When the initial uptake of tetrakis(dimethylamido)hafnium after the inhibitor 3-hexyne (100 Pa; a full layer wherever it stays) on bare W(110) vs. a-Ta<sub>2</sub>O<sub>5</sub> (4.7 OH/nm²) (precursor at 10 Pa) is calculated with transition-state theory on rev-vdW-DF2//r2SCAN+rVV10 (no better than guessing on published processes) (remark: this method missed its lab check on sticking probabilities; first steps on ideal surfaces, not a film's selectivity; one patch of a glass that a learned potential made; the slab has a lower form; this approach missed its lab check on selectivity; uptake on Ta2O5 may be too high; uptake on W(110) is rough), the log10 of the W(110)/Ta<sub>2</sub>O<sub>5</sub> uptake rate ratio at 150 °C is -23.7, the log10 of the W(110)/Ta<sub>2</sub>O<sub>5</sub> uptake rate ratio at 250 °C is -21.2 and the log10 of the W(110)/Ta<sub>2</sub>O<sub>5</sub> uptake rate ratio at 350 °C is -19.5.